Calculated properties

Formula  Space group  Method  Incompressibility [GPa]
Sc2Ni3Al  P63/mmc  r2SCAN meta-GGA  137
BaCaGe  P4/nmm, #129  r2SCAN meta-GGA  32